{"formula": "orthorhombic C4H10AuO2PSe2", "sg": "Iba2, #45", "xc": "r2SCAN+rVV10", "distance to the next valence band [eV]": 1.00}
{"formula": "tetragonal CuAuGa2Te4", "sg": "I-4, #82", "xc": "r2SCAN+rVV10", "distance to the next valence band [eV]": 0.00}
{"formula": "monoclinic C5H8BF3N2", "sg": "P2_1/m, #11", "xc": "r2SCAN+rVV10", "distance to the next valence band [eV]": 0.77}
{"formula": "monoclinic C12H9ClN2O4S", "sg": "Cc, #9", "xc": "r2SCAN+rVV10", "distance to the next valence band [eV]": 0.00}
{"formula": "KCe2PaO6(O2)", "sg": "P2/m", "xc": "r2SCAN", "distance to the next valence band [eV]": 0.69}
{"formula": "C14H16CdN10O8", "sg": "P-1", "xc": "r2SCAN+rVV10", "distance to the next valence band [eV]": 0.02}
{"formula": "Ag3Mo3O9(AsO4)", "sg": "P-1", "xc": "r2SCAN", "distance to the next valence band [eV]": 0.00}
{"formula": "Tl2AgPaTe4", "sg": "P2/m", "xc": "r2SCAN+rVV10", "distance to the next valence band [eV]": 0.27}
{"formula": "Pb2Bi2S5", "sg": "P-3m1", "xc": "r2SCAN+rVV10", "distance to the next valence band [eV]": 0.07}
{"formula": "monoclinic Sr3Ge2P4", "sg": "P2_1/c, #14", "xc": "r2SCAN+rVV10", "distance to the next valence band [eV]": 0.12}
{"formula": "rhombohedral BaCaBiBr", "sg": "R-3m, #166", "xc": "r2SCAN+rVV10", "distance to the next valence band [eV]": 0.00}
{"formula": "monoclinic C2H2N10Rb2", "sg": "P2_1/c, #14", "xc": "r2SCAN+rVV10", "distance to the next valence band [eV]": 0.00}